First-principles data

At the r2SCAN level, a thin film exposing the (110) face of Ba3 Ga2 (about 12 Å thick, with europium in place of the outermost barium) shows an electronic density of states near the Fermi level (within about 0.2 eV) of 0.734 states/eV per atom, a spin polarisation of the electronic states near the Fermi level of 20.82 % and a largest on-site spin moment of 7.080 μB. At the HSE06+D3(BJ) level, a sheet of TaMo4S10 (space group Cm) (2 layers) shows an electronic density of states near the Fermi level (within about 0.2 eV) of 0.162 states/eV per atom. According to PBEsol, a (111) slab of cubic Sc3 Sn1 (space group Pm-3m, no. 221) (7.7-Å-thick slab) has an electronic density of states near the Fermi level (within about 0.2 eV) of 1.736 states/eV per atom. According to r2SCAN, a (100) slab of tetragonal In1 Ni2 Sc2 (space group P4/mbm, no. 127) (3.5-Å-thick slab) (remark: doubtful) has an electronic density of states near the Fermi level (within about 0.2 eV) of 0.717 states/eV per atom. According to LDA, the (001) surface of LaNiGe2 (space group Pnma) (10.5 Å film) has an electronic density of states near the Fermi level (within about 0.2 eV) of 0.605 states/eV per atom. According to HSE12s, a thin film exposing the (001) face of Lu1 Sn2 (slab thickness of about 8 Å) has an electronic density of states near the Fermi level (within about 0.2 eV) of 0.420 states/eV per atom. At the WC level, a (100) slab of orthorhombic Rh1 Ta1 (space group Pmma, no. 51) (6.8-Å-thick slab) shows an electronic density of states near the Fermi level (within about 0.2 eV) of 1.258 states/eV per atom. According to r2SCAN, a (100) slab of monoclinic Au1 Sb1 Sn3 (space group P21/c, no. 14) (9.6-Å-thick slab) has an electronic density of states near the Fermi level (within about 0.2 eV) of 0.463 states/eV per atom.